DFT results

## trigonal Hf2(CN2)N2 in P-3m1, no. 164
r²SCAN+rVV10 results
ΔH_f: -1.3 eV atom⁻¹

## hexagonal Ti3Pt3Al2 in P63/mcm, no. 193
r2SCAN results
V/N: 16 Å³/atom

## rhombohedral antimony(III) sulfide in R-3m, no. 166
r²SCAN+rVV10 results
ΔH_f: -0.2 eV atom⁻¹
observed: Sb2S3 (Pnma): formation enthalpy -36 kcal/mol (298 K)

## rhombohedral Cu3Au3Si in R-3m, no. 166
r2SCAN results
magnetic moment: 0.0 Bohr magnetons per atom

## tetragonal K2NaVO4 in I-4, no. 82
r2SCAN results
mass density: 2.70 g/cm^3
ΔE vs. competing phases: 39 meV/atom
cohesive energy of the solid: 4.69 eV atom⁻¹

## orthorhombic potassium triselenide in Cmc21, no. 36
HSEsol results
computed min. direct gap: 1.65 eV
mass density: 3.52 g/cm^3
ΔE vs. competing phases: -33 meV/atom
observed: density 3.31 g/cm³ (directly measured, not X-ray density)

## hexagonal BiTeF in P63mc, no. 186
DD-RSH-CAM with spin-orbit coupling results
computed energy band gap: 1.0 eV

## cubic MnCo3B in Pm-3m, no. 221
r2SCAN results
mass density: 7.48 g/cm^3
cohesive energy of the solid: 4.70 eV atom⁻¹
DOS at the Fermi level: 0.506 per eV per atom

## LiAlO2 in Pna21, start: r²SCAN
G₀W₀@r²SCAN results
lowest direct QP gap from one-shot GW starting from r2SCAN: 8.73 eV
difference between the direct and fundamental band gaps (G0W0 from r2SCAN): 0.23 eV

## tetragonal SrTi2Sb2O in P4/mmm, no. 123
r2SCAN results
mass density: 5.53 g/cm^3
ΔE vs. competing phases: -9 meV/atom
cohesive energy of the solid: 4.71 eV atom⁻¹
DOS at the Fermi level: 0.10 per eV per atom

## cubic Mn2MoO4 in Fd-3m, no. 227
r2SCAN results
magnetic moment: 1.1 Bohr magnetons per atom

## triclinic Rb4NiO5 in P-1, no. 2
r²SCAN+U results
magnetic moment: 0.0 Bohr magnetons per atom